Simulation summary

1. baddeleyite-type hafnia, substitutional C impurity at the O site paired with the Li interstitial, charge 0, spin 1/2, on the O site with 4 Hf at a mean 2.20 Å, about C1 symmetry, nucleus: O with 3 Hf at 2.04 to 2.15 Å, 2.9 Å from the atom with the most spin: HSE06 isotropic part of the ¹⁷O hyperfine tensor -9.57 MHz, ¹⁷O dipolar hyperfine coupling T (A∥ = a_iso + 2T) -4.66 MHz, Voronoi spin population of the atom 0.031 electrons, net s-electron spin within the atom's projector augmented-wave sphere 0.001 electrons, integrated p spin density inside the atomic PAW sphere 0.022 electrons